Calculated properties

BiGe₂SbSe₄Te (space group Cm, #8) was studied in AM05 (remark: doubtful: it includes the strain energy of another functional's geometry), where its formation energy per atom equals -0.22 eV per atom.